Formula; Space group; Functional; Result
Cr₂FeAgO₈; P3̄m1; r2SCAN+U; "average volume of silver atoms by Bader partitioning 17.6 Å^3; average volume of iron atoms by Bader partitioning 7.4 Å^3; average volume of chromium atoms by Bader partitioning 7.2 Å^3; average volume of oxygen atoms by Bader partitioning 15.3 Å^3"
IrB₃; P6̄m2; r2SCAN meta-GGA; "average volume of iridium atoms by Bader partitioning 14.6 Å^3; average volume of boron atoms by Bader partitioning 6.5 Å^3"